Computed values

When orthorhombic Li2Ge2S5 (space group Imm2, #44) is calculated with r2SCAN+rVV10, the Fröhlich α_e is 0.82, the electron Fröhlich polaron binding energy E_pol is 38.0 meV, the Fröhlich polaron mass for electrons is 0.410 m₀, the Fröhlich coupling constant for holes is 1.45, the large hole polaron binding energy is 68.6 meV and the hole large-polaron effective mass is 1.560 m₀.